First-principles data

Within r²SCAN on r²SCAN+rVV10 geometries, a surface Zn atom (bonded to 3 O, and to Cl of the adsorbate; 1.6 Å below the adsorbate-free surface's top heavy atom) beside intact adsorbed AlMe2Cl on clean amorphous InGaZnO4 surface (areal coverage of 0.86 per square nanometer) (remark: one small patch, and a learned potential made the glass; at best metastable, as a reacted form is lower) is found to have a ground-state q_Bader(Zn) of 1.28 e and a Bader charge of Zn with the core hole (hole charge included) of 1.86 e.

Within r2SCAN meta-GGA, the Cu_{Zn}–v_{O} center in zincite (ZnO) (charge -1, atom: Zn with 3 O at 2.01 to 2.02 Å and 1 Cu at 2.52 Å, 1.7 Å from the defect) is found to have a Zn Bader charge q (ground state) of 0.95 e and a shift in the QTAIM atomic charge of Zn from its value in the defect-free crystal of -0.32 e.